{"formula": "Ge4Se5O3", "sg": "P1, no. 1", "xc": "MACE-MPA-0 (machine-learned potential)", "remark": "doubtful: the cell and its end members may not have kept one structure", "ΔE_mix vs. P41212 GeO2 and P41212 GeSe2 [meV/atom]": 79.09}